{"compound": "wet chemical oxidation of the Ge-Si bond in SiGe (cluster model Ge(OH)F₂-SiH₃) by HO₂⁻ in water", "system": "1 M etchant, +3 explicit H2O, multi-step oxidation", "method": "ωB97M-V/C-PCM//B3LYP-D4", "remark": "this method missed its lab check; no saddle was found, so a constrained structure stands in for it", "Gibbs energy of the second transition state relative to the separated reactants (Si-O forms, Ge-Si breaks and Ge-O breaks, 25 °C) [kJ/mol]": -0.1}